Computed values

Calculations on ordered Sr0.5Ca0.5Y2S4 (R3m) with B1WC yield a theoretical largest eigenvalue gap in the neighborhood of the Fermi level of 3.468 eV and a theoretical energy gap between occupied and unoccupied states of 3.468 eV.